Computed values

## an O vacancy near the interface of orthorhombic Hf0.5Zr0.5O2(100) on amorphous Al2O3, 3.9 Å into the amorphous Al2O3 from interface 2, at a site bonded to 3 Al
HSE06 results
remark: one site in one model; this method missed its lab check
isotropic hyperfine coupling constant A_iso of the 27Al nucleus with the most spin density, charge state +1: 123.8 MHz

## O vacancy in the interfacial region between an amorphous Al₂O₃ film and the ZnO(112̄0) substrate, 3-coordinated site (all Al) in amorphous Al₂O₃, 4.2 Å away from interface 1
HSE06 results
remark: one site in one model; this method missed its lab check
isotropic hyperfine coupling constant A_iso of the 27Al nucleus with the most spin density, charge state +1: 527.8 MHz